First-principles data

a C vacancy with 3 N in place of 3 Si beside it near the interface of SiO2 on the polar faces of 4H-SiC, 3.8 Å into the 4H-SiC from interface 1, the Si face, (0001), of 4H-SiC against SiO2 by HSE06 hybrid DFT (remark: one site in one model; shallow levels aren't counted; the defect moves or rebonds away from this site; includes a wider rearrangement of the stack; probably a metastable form; a broken-symmetry spin state) -> stable charge state at the VBM of 4H-SiC 4 e, defect charge state with the Fermi level at the conduction band edge of 4H-SiC -3 e